{"formula": "MnNaF4", "sg": "#14", "case": "for T = 300 K", "xc": "r2SCAN+U", "phonon frequency below which 50% of the heat is carried [1/cm]": 65, "phonon frequency below which 90% of the heat is carried [1/cm]": 241}
{"formula": "MoSeS", "sg": "P-6m2", "xc": "r2SCAN+rVV10 and r2SCAN", "dominant Raman mode frequency [1/cm]": 247, "percentage contribution of the strongest mode to the total integrated Raman intensity": 43, "Raman efficiency (strongest line) [×10⁻⁹ per cm per sr]": 2600, "combined scattering efficiency of all Raman-active modes [×10⁻⁹ per cm per sr]": 6100, "average electronic dielectric constant": 12.48}
{"formula": "VNiMg30O32", "sg": "#123", "case": "for T = 300 K", "xc": "r2SCAN+U", "frequency below which phonons contribute 50% of κL in 100 nm grains [1/cm]": 177, "frequency below which phonons contribute 90% of κL in 100 nm grains [1/cm]": 392}
{"formula": "lithium tetrachlorogallate", "sg": "#14", "xc": "r2SCAN", "Fröhlich coupling constant α for electrons": 3.58, "polaron binding energy for electrons [meV]": 121, "electron polaron mass [m₀]": 1.5, "mean longitudinal optical phonon energy [meV]": 32}
{"formula": "Al3O3N", "sg": "#62", "xc": "r2SCAN", "optical permittivity ε_opt": 3.38, "phonon contribution to the static permittivity": 6.41, "RI": 1.84, "Δn": 0.009, "electronic zero-frequency reflectivity R(0)": 0.087, "electronic polarisability [Å³ per formula unit]": 6.70}
{"formula": "Ca3Fe3SbSi2O14", "sg": "P321", "xc": "r2SCAN+U", "calculated VBM–CBM gap [eV]": 3.02}
{"formula": "CdPdCa", "sg": "#62", "xc": "r2SCAN", "ρa(300 K) [μΩ-cm]": 12, "electrical resistivity along the b axis at 300 K [μΩ-cm]": 9.4, "ρc(300 K) [μΩ-cm]": 11}
{"formula": "InScS2", "sg": "#166", "xc": "r2SCAN", "wavenumber of the highest-lying longitudinal polar phonon [1/cm]": 363}
{"formula": "In3ZnAsTe4", "sg": "#1", "xc": "r2SCAN+rVV10 and r2SCAN", "remark": "signs depend on the cell's orientation", "piezoelectric stress coefficient e11 [C/m²]": 0.00, "piezoelectric stress coefficient e12 [C/m²]": -0.07, "piezoelectric stress coefficient e13 [C/m²]": 0.09, "piezoelectric stress coefficient e14 [C/m²]": 0.06, "piezoelectric stress coefficient e15 [C/m²]": 0.03, "piezoelectric stress coefficient e16 [C/m²]": -0.02}
{"formula": "CeLi8O6", "sg": "#148", "case": "for T = 300 K", "xc": "r2SCAN", "phonon thermal conductivity in the a direction inside one 100 nm grain [W/mK]": 2.5, "b-axis lattice thermal conductivity of a single 100 nm grain [W/mK]": 2.5, "lattice thermal conductivity along the c axis within a single 100 nm grain [W/mK]": 2.5}
{"formula": "BeZn3Se4", "sg": "#121", "case": "free holes", "xc": "HSE06+SOC", "(PF/τ)_max (300 K) [×10¹⁰ W/(m K² s)]": 7.0, "(PF/τ)_max (600 K) [×10¹⁰ W/(m K² s)]": 25, "(PF/τ)_max (900 K) [×10¹⁰ W/(m K² s)]": 51}
{"formula": "dicesium pentasulfide", "sg": "#19", "xc": "r2SCAN+rVV10 and r2SCAN", "elastic modulus c11 [GPa]": 24.7, "elastic modulus c12 [GPa]": 8.3, "elastic modulus c13 [GPa]": 9.4, "elastic modulus c22 [GPa]": 32.5, "elastic modulus c23 [GPa]": 7.4, "elastic modulus c33 [GPa]": 22.0}